Simulation summary

Cs2O6BrCl (010) in Cm (d_slab = 12.8 Å) was studied in MACE-MPA-0 (machine-learned potential), where its surface energy equals 0.2 J/m². Within DFT-r2SCAN, AgGaNBr (11-20) in R3m (d_slab = 5.0 Å) is found to have an E_vac − E_CBM of 4.7 eV. Within DFT-PBEsol, the (110) surface of CsCl-type CoSi in Pm-3m (5.8 Å film) is found to have a magnetic moment per atom of 0.0 μB per atom. rock salt CaTe was studied in DFT-PBEsol, where its lattice parameter along the a axis equals 6.300 Å, its crystallographic density Dx equals 4.455 g/cm³, its mean NN distance equals 3.150 Å and its average bond length from Te to its 6 closest atoms equals 3.150 Å. When CaTe (Fm-3m) is measured, a = 6.35 Å (NaCl type, 298 K) and the density is 4.33 g/cm³ (B1). Sn2GeSeTe2 (11-20) in P3m1 (d_slab = 4.3 Å) was studied in HSE06@PBE, where its E_vac − E_CBM equals 3.7 eV. Within DFT-r2SCAN, a two-dimensional crystal of SnO (remark: doubtful: it relaxed to a cell whose proportions differ from the given one's by over 8%) is found to have an ionization potential of 5.7 eV. B1 HoS (110) (d_slab = 3.9 Å) was studied in PET-OMat-S (machine-learned potential), where its surface energy equals 1.0 J/m². A two-dimensional crystal of HfSTe in C2/m (thickness of 2 layers) was studied in PBE+D3(BJ), where its electronic DOS in a window of about ±0.2 eV centered on the Fermi energy equals 0.158 states/eV per atom.